According to r²SCAN on HSE06 geometries, the In–B complex (In_Si–B_Si) in diamond cubic Si [Fd-3m, no. 227] (charge -1, spin 1/2, about C3v symmetry, nucleus: Si with 4 Si at 2.36 Å, 5.69 Å from the atom with the most spin, mean of 3 alike) (remark: the isotropic part lacks core polarization) has an isotropic HFCC of ²⁹Si of -7.52 MHz and a ²⁹Si anisotropic hyperfine parameter b (with A∥ = a + 2b) of -1.75 MHz.
At the DD-PBE0 on HSE06 geometries level, a H interstitial defect in zircon-type HfSiO4 (charge 0, spin 1/2, about C2 symmetry, nucleus: Si with 4 O at 1.63 to 1.64 Å, 1.91 Å from the atom with the most spin, mean of 2 alike) (remark: this charge is never the stable one; the isotropic part lacks core polarization) shows an isotropic HFCC of ²⁹Si of 26.9 MHz and a ²⁹Si anisotropic hyperfine parameter b (with A∥ = a + 2b) of -1.56 MHz.
According to r²SCAN on HSE06 geometries, a Ga substitutional on Si in beta-Si3N4 (charge 0, spin 1/2, about Cs symmetry, nucleus: Si with 4 N at 1.69 to 1.75 Å, 4.45 Å from the atom with the most spin, mean of 2 alike) (remark: the isotropic part lacks core polarization) has an isotropic HFCC of ²⁹Si of 1.53 MHz and a ²⁹Si anisotropic hyperfine parameter b (with A∥ = a + 2b) of -0.12 MHz.
According to r²SCAN on HSE06 geometries, interstitial N in α-quartz SiO2 [P3221] (charge 0, spin 1/2, about C1 symmetry, nucleus: Si with 4 O at 1.61 Å, 4.23 Å from the atom with the most spin) (remark: the isotropic part lacks core polarization) has an isotropic HFCC of ²⁹Si of -0.68 MHz and a ²⁹Si anisotropic hyperfine parameter b (with A∥ = a + 2b) of -0.19 MHz.
At the PBEsol on HSE06 geometries level, the B–B complex (B_Si–B_Si) in 4H-SiC (4H polytype, charge -1, spin 1/2, on the hexagonal site of Si and the hexagonal site of Si, about C1 symmetry, nucleus: Si with 4 C at 1.87 to 1.90 Å, 1.87 Å from the atom with the most spin, mean of 2 alike) (remark: the isotropic part lacks core polarization) shows an isotropic HFCC of ²⁹Si of 19.9 MHz and a ²⁹Si anisotropic hyperfine parameter b (with A∥ = a + 2b) of 0.41 MHz.
According to r²SCAN on HSE06 geometries, a native Si interstitial in zinc-blende Si0.5Ge0.5 (an ordered alloy, charge +1, spin 1/2, about C1 symmetry, nucleus: Si with 3 Ge at 2.35 to 2.49 Å and 1 Si at 2.41 Å, with the most spin) (remark: this charge is never the stable one; sensitive to the k-mesh; rough, as it's sensitive to the k-mesh; the isotropic part lacks core polarization) has an isotropic HFCC of ²⁹Si of -129 MHz and a ²⁹Si anisotropic hyperfine parameter b (with A∥ = a + 2b) of -43.3 MHz.